Simulation summary

According to DFT (LDA), W2Sn2S3Se5 (P3m1) (at 4 GPa) has a computed energy band gap of 0.0 eV.
At the DFT (PBE) level, W2MoO9 (Cmmm) ([001]–[100] shear strain: +3.38%) shows a computed energy band gap of 0.2 eV.
At the DFT (PBEsol) level, Cs2SeBr6 (Fm-3m) (+2.4% axial strain in the [111] direction) shows a computed energy band gap of 1.8 eV.
At the DFT (PBEsol) level, hcp Pt (P63/mmc) shows a computed energy band gap of 0.0 eV. Experiment gives Pt (Fm-3m) a band gap of 0 eV (a metal, no gap).
At the GW (G0W0 from PBE) level, ordered Sn0.25Si0.75 (R3m) shows a computed energy band gap of 0.6 eV.
At the PBE+D3 level, TlGaAlP3 (Imm2) shows a computed energy band gap of 0.7 eV.
According to DFT (PBE), CdZn2Sn (F-43m) has a computed energy band gap of 0.0 eV.
At the HSE06@PBE level, antifluorite Li2Se shows a computed energy band gap of 3.8 eV.